DFT results

## film of GaAs(111)B [F$\bar{4}$3m] on BaMg$_2$Sb$_2$(0001) [P$\bar{3}$m1]
r2SCAN+rVV10 results
work of separation: 1.10 J/m²
shortest distance across: 2.60 Å
interface dipole: 1.32 eV

## Rh3Ta on amorphous Al2O3
r2SCAN results
remark: a learned potential made the glass
work function of the parted electrode: 4.43 eV
unrelaxed work of separation: 1.71 J/m²

## Bi$_2$Se$_3$/GeH bilayer
HSE06 with r2SCAN's spin-orbit shift results
remark: unreliable, as it has next to no gap
calculated lower sheet's gap: 1.95 eV
calculated upper sheet's gap: 0.915 eV

## PbTiO$_3$/NaTa$_x$Sb$_{1-x}$O$_3$ (x = 0.5) heterostructure, (001) orientation, at the in-plane lattice constant of AgNbO$_3$
a dielectric-dependent hybrid+SOC results
hole barrier from the first layer into the second: 1.63 eV
calculated first layer's gap: 2.46 eV
calculated second layer's gap: 5.12 eV

## Fm-3m SrF2(110) on P-4m2 Ga2AsP(100) [zincblende (110)]
r2SCAN+rVV10 with HSE06 band edges results
valence offset (film less substrate): -6.09 eV
conduction offset (film less substrate): 1.22 eV

## 6H SiC(0001)B on Imma Zn2SnO4(101) [spinel (111)]
r2SCAN+rVV10 results
work of separation: 2.88 J/m²
shortest distance across: 1.68 Å
interface dipole: 1.93 eV

## MoO$_2$(101) [P4$_2$/mnm]/BaF$_2$(111) [Fm$\bar{3}$m]
r2SCAN+rVV10 with HSE06 band edges results
remark: this method failed a lab check: a barrier's change between two metals on one substrate
electron barrier: 2.66 eV
hole barrier: 6.18 eV

## ML Sb$_2$Te$_3$ contacted by ZrSiSe
r2SCAN+rVV10 results
unrelaxed work of separation: 0.322 J/m²
spacing: 3.18 Å
work function of the contact: 4.89 eV
change of vacuum level on adding the sheet: -0.130 eV